Simulation summary

| crystal | system | method | remark | result |
|---|---|---|---|---|
| amorphous Ga-Zn oxide (Ga:Zn = 1:2) | O atom (bonded to 1 Ga and 3 Zn at 1.86 to 2.06 Å), defect-free, quenched sample 3 | LAK on r²SCAN geometries | such values missed their lab check; a learned potential made the glass | NQCC C_Q for ¹⁷O -2.64 MHz |
| amorphous In-Ga-Zn-O (In:Ga:Zn = 2:3:1) | O atom (bonded to 2 In, 1 Ga and 1 Zn; 3.85 Å from the defect) at interstitial H (charge -1; as H on metal; nearest metals Zn at 1.7 Å, Ga at 2.0 Å, In at 2.2 Å, In at 2.3 Å and Zn at 2.9 Å) | LAK on r²SCAN geometries | such values missed their lab check; a learned potential made the glass; usually not the lowest form at this charge; the sign means little, as η is near 1 | NQCC C_Q for ¹⁷O 1.84 MHz |
| amorphous In-Ga-Zn-O (In:Ga:Zn = 1:4:1) | O atom (bonded to 3 Ga; 2.82 Å from the defect) at an O vacancy (charge 0; the missing O was bonded to 1 In and 2 Ga; nearest metals In at 1.2 Å, Ga at 1.6 Å, Ga at 3.2 Å, Ga at 3.3 Å and Ga at 3.4 Å) | r²SCAN | such values missed their lab check; a learned potential made the glass; includes a lasting rearrangement of the glass | NQCC C_Q for ¹⁷O 5.77 MHz; quadrupolar asymmetry 0.36 |
| In-Ga-O in the amorphous phase (In:Ga at. ratio 1:5) | O atom (bonded to 1 In and 2 Ga at 1.82 to 2.05 Å), defect-free quenched configuration #5 | LAK on r²SCAN geometries | such values missed their lab check; a learned potential made the glass; the sign means little, as η is near 1 | NQCC C_Q for ¹⁷O -4.48 MHz |
| amorphous In-Ga oxide (In:Ga = 2:1) | O atom (bonded to 1 In and 2 Ga at 1.88 to 2.12 Å), defect-free, quenched sample 7 | LAK on r²SCAN geometries | such values missed their lab check; a learned potential made the glass | NQCC C_Q for ¹⁷O 3.59 MHz |
| In-Ga-O in the amorphous phase (In:Ga at. ratio 1:2) | O atom (bonded to 1 In and 2 Ga; to 2 In and 2 Ga without the defect; 2.47 Å from the defect) at interstitial H (charge +1; as a hydroxyl; nearest metals Ga at 2.5 Å, In at 2.9 Å, In at 2.9 Å, Ga at 3.0 Å and Ga at 3.2 Å) | r²SCAN | such values missed their lab check; a learned potential made the glass; the structure isn't a minimum in HSE06 | NQCC C_Q for ¹⁷O 3.88 MHz; quadrupolar asymmetry 0.33 |
| In-Ga-O in the amorphous phase (In:Ga at. ratio 1:1) | O atom (bonded to 2 In and 1 Ga; 3.37 Å from the defect) at interstitial H (charge +1; as a hydroxyl; nearest metals Ga at 2.4 Å, Ga at 2.4 Å, In at 2.8 Å, In at 2.9 Å and Ga at 3.0 Å) | r²SCAN | such values missed their lab check; a learned potential made the glass; includes a lasting rearrangement of the glass | NQCC C_Q for ¹⁷O 4.25 MHz; quadrupolar asymmetry 0.08 |
| Ga-Zn-O in the amorphous phase (Ga:Zn at. ratio 1:1) | O atom (bonded to 1 Ga and 3 Zn; 3.48 Å from the defect) at interstitial H (charge -1; as H on metal; nearest metals Zn at 1.6 Å, Zn at 2.0 Å, Zn at 3.2 Å, Ga at 3.2 Å and Zn at 3.5 Å) | HSE06 on r²SCAN geometries | such values missed their lab check; a learned potential made the glass; usually not the lowest form at this charge | NQCC C_Q for ¹⁷O -2.50 MHz |
| Ga-Zn-O in the amorphous phase (Ga:Zn at. ratio 5:1) | O atom (bonded to 3 Ga; 3.66 Å from the defect) at interstitial H (charge +1; as a hydroxyl; nearest metals Ga at 2.3 Å, Ga at 2.4 Å, Ga at 2.5 Å, Ga at 2.6 Å and Ga at 3.4 Å) | r²SCAN | such values missed their lab check; a learned potential made the glass; includes a lasting rearrangement of the glass | NQCC C_Q for ¹⁷O 6.26 MHz; quadrupolar asymmetry 0.38 |
| amorphous In-Zn oxide (In:Zn = 2:1) | O atom (bonded to 4 In at 2.11 to 2.24 Å) (the higher in coupling of 2 such), defect-free, quenched sample 7 | r²SCAN with semicore states | such values missed their lab check; a learned potential made the glass | NQCC C_Q for ¹⁷O 3.44 MHz |
| amorphous In-Ga-Zn-O (In:Ga:Zn = 1:3:6) | O atom (bonded to 1 Ga and 2 Zn at 1.84 to 1.97 Å), defect-free quenched configuration #6 | r²SCAN with semicore states | such values missed their lab check; a learned potential made the glass | NQCC C_Q for ¹⁷O 5.20 MHz |
| amorphous In-Ga-Zn-O (In:Ga:Zn = 3:2:1) | O atom (bonded to 1 In, 1 Ga and 2 Zn; 3.64 Å from the defect) at interstitial H (charge -1; as a hydroxyl; nearest metals Zn at 2.2 Å, Zn at 2.4 Å, Zn at 2.5 Å, In at 3.0 Å and In at 3.1 Å) | LAK on r²SCAN geometries | such values missed their lab check; a learned potential made the glass; the structure isn't a minimum in HSE06; it may ionize in a larger cell; metals trap two of the electrons, and in HSE06 such forms are almost never as stable as charge +1 | NQCC C_Q for ¹⁷O -2.35 MHz |
| amorphous In-Ga-Zn-O (In:Ga:Zn = 3:1:1) | O atom (bonded to 3 In and 1 Zn; 3.14 Å from the defect) at an O vacancy (charge +2; the missing O was bonded to 2 In and 1 Ga; nearest metals Ga at 1.8 Å, In at 2.0 Å, In at 2.5 Å, In at 3.4 Å and Zn at 3.5 Å) | HSE06 on r²SCAN geometries | such values missed their lab check; a learned potential made the glass; includes a lasting rearrangement of the glass; the sign means little, as η is near 1 | NQCC C_Q for ¹⁷O -2.85 MHz |
| a-InGaZnO<sub>4</sub> (cooling rate 3 K/ps) | O atom (bonded to 1 In, 1 Ga and 1 Zn; 3.66 Å from the defect) at an O vacancy with one H 2.4 Å away (charge -1; as H on metal; the missing O was bonded to 2 Ga and 1 Zn; the metals nearest to the vacant site are Zn at 1.4 Å, Ga at 1.4 Å, Ga at 2.0 Å, Zn at 3.4 Å and Zn at 3.7 Å) | r²SCAN | such values missed their lab check; a learned potential made the glass; it may ionize in a larger cell; metals trap two of the electrons, and in HSE06 such forms are almost never as stable as charge +1 | NQCC C_Q for ¹⁷O 4.55 MHz; quadrupolar asymmetry 0.63 |
| amorphous In-Ga oxide (In:Ga = 3:1) | O atom (bonded to 3 In; 1.54 Å from the defect) at interstitial H (charge -1; as a hydroxyl; nearest metals Ga at 2.3 Å, In at 2.7 Å, In at 2.8 Å, In at 2.9 Å and In at 3.1 Å) | HSE06 on r²SCAN geometries | such values missed their lab check; a learned potential made the glass; metals trap two of the electrons, and in HSE06 such forms are almost never as stable as charge +1; includes a lasting rearrangement of the glass | NQCC C_Q for ¹⁷O 4.90 MHz |
| amorphous In-Zn oxide (In:Zn = 5:1) | O atom (bonded to 3 In and 1 Zn; 3.27 Å from the defect) at an O vacancy (charge +2; the missing O was bonded to 4 In; nearest metals In at 2.3 Å, In at 2.7 Å, In at 2.7 Å, In at 2.8 Å and In at 3.4 Å) | HSE06 on r²SCAN geometries | such values missed their lab check; a learned potential made the glass | NQCC C_Q for ¹⁷O -2.98 MHz |